compound, symmetry, method, stiffness matrix element C33 [GPa], stiffness matrix element C44 [GPa], ħω_p (directional average) [eV], basal-plane Drude plasma energy ħω_p [eV], Drude plasma energy ħω_p along the c axis [eV], direction-averaged resistivity scaling figure of merit (ρ_0λ) [10⁻¹⁶ Ω m²]
SrAuZn2Ge, I4mm, GGA-PBEsol, 126.5, 35.19, 5.438, 4.883, 6.407, 14.98